| compound | system | theory | remark | result |
|---|---|---|---|---|
| aqueous-phase process [Hg(H2O)6]²⁺ + C10H12N2O8⁴⁻ → [Hg(C10H12N2O8)(H2O)]²⁻ + 5 H2O | ligand, in any protonation state: ethylenediaminetetraacetate | ωB97M-V/SMD//B3LYP-D4 with no outer waters | this method missed its lab check; the method's mean absolute error on like measurements is 9.3 log units | log10 of the binding constant at 25 °C 44.3; standard Gibbs energy of reaction at 25 °C -253.1 kJ/mol |
| complex formation in water (C9H6NO⁻ + [Ce(H2O)8]³⁺ ⇌ [Ce(C9H6NO)(H2O)6]²⁺ + 2 H2O) | ligand, in any protonation state: 8-hydroxyquinolinate | r2SCAN-D4/SMD//B3LYP-D4 with no outer waters | the same calculation in ωB97M-V/SMD missed its lab check; the method's mean absolute error on like measurements is 10.1 log units; Ce's f orbital was held fixed, which can move it by several kJ/mol | log10 of the binding constant at 25 °C 13.6 |
| the aqueous equilibrium [Zn(H2O)6]²⁺ + C6H6NO6³⁻ ⇌ [Zn(C6H6NO6)(H2O)2]⁻ + 4 H2O | ligand, in any protonation state: nitrilotriacetate | ωB97M-V/SMD//B3LYP-D4 with 12 explicit outer waters | this method missed its lab check; the method's mean absolute error on like measurements is 2.5 log units | log10 of the binding constant at 25 °C 16.4; standard Gibbs energy of reaction at 25 °C -93.6 kJ/mol |
| aqueous equilibrium [Sn(H2O)5]²⁺ + I⁻ ⇌ [SnI(H2O)5]⁺ | - | PBE0-D3(BJ)/SMD//B3LYP-D4 with no outer waters | the same calculation in ωB97M-V/SMD missed its lab check; the method's mean absolute error on like measurements is 10.0 log units; a structure keeps a stray imaginary mode | log10 of the binding constant at 25 °C 5.4 |
| complexation reaction [V(H2O)6]³⁺ + C6H4O2²⁻ = [V(C6H4O2)(H2O)4]⁺ + 2 H2O in water | ligand, in any protonation state: catecholate | ωB97M-V/SMD//B3LYP-D4 with no outer waters | this method missed its lab check; the method's mean absolute error on like measurements is 9.3 log units | log10 of the binding constant at 25 °C 45.0; standard Gibbs energy of reaction at 25 °C -256.9 kJ/mol |
| the aqueous equilibrium [V(H2O)6]³⁺ + C2H6O7P2²⁻ ⇌ [V(C2H6O7P2)(H2O)4]⁺ + 2 H2O | ligand, in any protonation state: 1-hydroxyethane-1,1-diphosphonate | ωB97M-V/SMD//B3LYP-D4 with no outer waters | this method missed its lab check; the method's mean absolute error on like measurements is 9.3 log units | log10 of the binding constant at 25 °C 25.1; standard Gibbs energy of reaction at 25 °C -143.5 kJ/mol |
| the aqueous equilibrium [Ce(C2H4O2)(OH)(H2O)7]³⁺ + C2H3O2⁻ ⇌ [Ce(C2H3O2)2(H2O)6]²⁺ + 2 H2O | ligand, in any protonation state: acetate | r2SCAN-D4/SMD//B3LYP-D4 with 12 explicit outer waters | the same calculation in ωB97M-V/SMD missed its lab check; the method's mean absolute error on like measurements is 2.9 log units | log10 of the binding constant at 25 °C 6.5 |
| complexation equilibrium [Ba(H2O)9]²⁺ + C3H2O4²⁻ ⇌ [Ba(C3H2O4)(H2O)8] + H2O in water | ligand, in any protonation state: malonate | ωB97M-V/C-PCM//B3LYP-D4 with no outer waters | the same calculation in ωB97M-V/SMD missed its lab check | log10 of the binding constant at 25 °C 8.9 |